{"compound": "perovskite CaTiO3 with 1 Y and 1 Ta both substituting for Ti per 8 formula units", "system": "lowest-energy config. found, stress = 0, SG P1, pseudocubic a ≤ b ≤ c", "method": "r²SCAN+rVV10", "remark": "not checked against measurements; includes local shifts around the defects", "mean Ti polar displacement ⟨ua⟩ [Å]": 0.041, "site-averaged Ti polar displacement δb [Å]": 0.004, "c component of the average Ti polar displacement [Å]": 0.009}
{"compound": "perovskite SrTiO3", "system": "(001) film clamped to the lattice of SrNbO3, space group Ima2, pseudocubic axes a ≤ b", "method": "LDA", "remark": "not checked against measurements; omits the quantum motion that keeps real SrTiO3 non-polar", "mean Ti polar displacement ⟨ua⟩ [Å]": 0.138, "site-averaged Ti polar displacement δb [Å]": 0.138, "c component of the average Ti polar displacement [Å]": 0.000}
{"compound": "perovskite CaTiO3 with 4 Hf for Ti in 8 formula units", "system": "one quasi-random cell, stress-free, space group P1, pseudocubic axes a ≤ b ≤ c", "method": "LDA", "remark": "not checked against measurements; includes local shifts around the defects", "mean Ti polar displacement ⟨ua⟩ [Å]": 0.051, "site-averaged Ti polar displacement δb [Å]": 0.035, "c component of the average Ti polar displacement [Å]": 0.053}
{"compound": "SrTiO3 perovskite", "system": "(001) epi film fully strained to LaNiO3, SG I4cm, pc axes a ≤ b", "method": "LDA", "remark": "not checked against measurements; omits the quantum motion that keeps real SrTiO3 non-polar", "mean Ti polar displacement ⟨ua⟩ [Å]": 0.000, "site-averaged Ti polar displacement δb [Å]": 0.000, "c component of the average Ti polar displacement [Å]": 0.097}
{"compound": "Zr-doped rutile TiO2 (6 Zr replacing Ti in 8 formula units)", "system": "one special quasirandom structure, stress-free, monoclinic Cm, axes of the ideal rutile cell ordered a ≤ b", "method": "r²SCAN+rVV10", "remark": "not checked against measurements; undoped rutile TiO2 comes out much too soft; includes local shifts around the defects", "mean Ti polar displacement ⟨ua⟩ [Å]": 0.106, "site-averaged Ti polar displacement δb [Å]": 0.106, "c component of the average Ti polar displacement [Å]": 0.010}
{"compound": "superlattice of alternating (111) layers of perovskite SrTiO3 and BaTiO3", "system": "2 and 2 cation planes in turn, stress-free, space group Cm, pseudocubic axes a ≤ b ≤ c", "method": "LDA", "remark": "not checked against measurements; omits the quantum motion that keeps real SrTiO3 non-polar", "mean Ti polar displacement ⟨ua⟩ [Å]": 0.047, "site-averaged Ti polar displacement δb [Å]": 0.047, "c component of the average Ti polar displacement [Å]": 0.058}
{"compound": "r-TiO2 (rutile phase)", "system": "(100) film strained 50% of the way to the lattice of RhO2, space group Pnn2, the ideal rutile cell's axes", "method": "r²SCAN+rVV10", "remark": "not checked against measurements; functionals disagree on whether it's polar; undoped rutile TiO2 comes out much too soft", "mean Ti polar displacement ⟨ua⟩ [Å]": 0.000, "site-averaged Ti polar displacement δb [Å]": 0.000, "c component of the average Ti polar displacement [Å]": 0.051}
{"compound": "vacancy-containing CaTiO3 perovskite (1 Ti-site and 2 O-site vacancies in 8 formula units)", "system": "lowest-energy config. found, stress = 0, SG P1, pseudocubic a ≤ b ≤ c", "method": "LDA", "remark": "not checked against measurements; includes local shifts around the defects", "mean Ti polar displacement ⟨ua⟩ [Å]": 0.054, "site-averaged Ti polar displacement δb [Å]": 0.039, "c component of the average Ti polar displacement [Å]": 0.002}
{"compound": "TiO2 in the rutile structure with Sr on 2 of the Ti sites and vacancies on 2 of the O sites in 8 formula units", "system": "lowest-energy arrangement identified, zero stress, space group P1, ideal rutile cell setting with a ≤ b", "method": "PBEsol", "remark": "not checked against measurements; the rutile cell is probably only metastable; the rutile cell is partly reconstructed; functionals give different forms of the rutile cell; undoped rutile TiO2 comes out much too soft; includes local shifts around the defects", "mean Ti polar displacement ⟨ua⟩ [Å]": 0.051, "site-averaged Ti polar displacement δb [Å]": 0.016, "c component of the average Ti polar displacement [Å]": 0.058, "formal-charge ionic polarization [μC/cm2]": 22.1}
{"compound": "BaTiO3 (perovskite, 8 f.u. cell, 4 Sn in place of Ti)", "system": "stress-free SQS, single configuration, sp. gr. Cc, pseudocubic c ≥ b ≥ a", "method": "PBEsol", "remark": "not checked against measurements; includes local shifts around the defects", "mean Ti polar displacement ⟨ua⟩ [Å]": 0.062, "site-averaged Ti polar displacement δb [Å]": 0.074, "c component of the average Ti polar displacement [Å]": 0.074}
{"compound": "boron-doped TiO2 anatase (2 B in place of titanium and 1 vacant oxygen site in 8 formula units)", "system": "most stable of the configurations tested, unstressed, P1 space group, axes in the ideal anatase setting with a ≤ b", "method": "LDA", "remark": "not checked against measurements; the anatase cell is probably only metastable; includes local shifts around the defects", "mean Ti polar displacement ⟨ua⟩ [Å]": 0.064, "site-averaged Ti polar displacement δb [Å]": 0.025, "c component of the average Ti polar displacement [Å]": 0.103, "formal-charge ionic polarization [μC/cm2]": 31.5}
{"compound": "Ta/N co-substituted rutile TiO2 (1 Ti-site Ta and 1 O-site N per 8 f.u.)", "system": "most stable configuration found, cell and ions fully relaxed, Cm symmetry, ideal rutile axes (a ≤ b)", "method": "r²SCAN+rVV10", "remark": "not checked against measurements; undoped rutile TiO2 comes out much too soft; includes local shifts around the defects", "mean Ti polar displacement ⟨ua⟩ [Å]": 0.010, "site-averaged Ti polar displacement δb [Å]": 0.010, "c component of the average Ti polar displacement [Å]": 0.002}